Simulation summary

HSE06 at r2SCAN's lattice gives the point defect Mg(Hf) in m-hafnium dioxide (charge -2, C1 symmetry, atom: the defect's Mg, with 7 O as neighbours) a single-atom (Einstein) wavenumber (stiffest axis, with all other atoms held) of 317 cm-1.
DFT-r2SCAN gives a nearest-neighbor Cl(C)–N(i) pair in 4H-carborundum in #186 (4H polytype, charge -1, Cs symmetry, atom: the defect's N, with 3 Si and 1 Cl as neighbours) (remark: further local modes may be missing) a single-atom (Einstein) wavenumber (stiffest axis, with all other atoms held) of 730 cm-1, a single-atom (Einstein) wavenumber (middle axis, with all other atoms held) of 674 cm-1 and a single-atom (Einstein) wavenumber (softest axis, with all other atoms held) of 609 cm-1.
DFT-r2SCAN predicts that B on Si's site next to B on Si's site in alpha-quartz SiO2 in P3221 (charge -1, C1 symmetry, atom: the defect's B with the longer distance to its nearest O, with 4 O as neighbours) has a single-atom (Einstein) wavenumber (stiffest axis, with all other atoms held) of 880 cm-1, a single-atom (Einstein) wavenumber (middle axis, with all other atoms held) of 841 cm-1 and a single-atom (Einstein) wavenumber (softest axis, with all other atoms held) of 637 cm-1.
RPBE at r2SCAN's lattice gives the point defect P(Al) in corundum (aluminium oxide) (charge 0, C3 symmetry, atom: the defect's P, with 3 O as neighbours) a single-atom (Einstein) wavenumber (stiffest axis, with all other atoms held, 80-site cell, one k-point) of 417 cm-1.
RPBE at r2SCAN's lattice gives a nearest-neighbor F(O)–v(O) pair in hafnon (hafnium orthosilicate) (charge -2, Cs symmetry, atom: the defect's F, with 2 Hf, 1 O and 1 Si as neighbours) a single-atom (Einstein) wavenumber (stiffest axis, with all other atoms held) of 419 cm-1.
DFT-r2SCAN predicts that Bi on Si's site next to C on Si's site in diamond cubic Si in Fd-3m (charge -1, Cs but nearly C3v symmetry, atom: the defect's C, with 3 Si as neighbours) has a single-atom (Einstein) wavenumber (stiffest axis, with all other atoms held) of 694 cm-1, a single-atom (Einstein) wavenumber (middle axis, with all other atoms held) of 672 cm-1 and a single-atom (Einstein) wavenumber (softest axis, with all other atoms held) of 287 cm-1.
DFT-r2SCAN predicts that a nearest-neighbor Si(Ge)–H(i) pair in diamond-cubic germanium (at the measured lattice, charge +1, C3v symmetry, atom: the defect's H, with 1 Si and 1 Ge as neighbours) has a single-atom (Einstein) wavenumber (stiffest axis, with all other atoms held) of 1953 cm-1, a single-atom (Einstein) wavenumber (middle axis, with all other atoms held) of 354 cm-1 and a single-atom (Einstein) wavenumber (softest axis, with all other atoms held) of 353 cm-1.
HSE06 at r2SCAN's lattice gives O on N's site in beta-Si3N4 in P63/m (charge +1, C3h symmetry, atom: the defect's O, with 3 Si as neighbours) a single-atom (Einstein) wavenumber (stiffest axis, with all other atoms held) of 608 cm-1.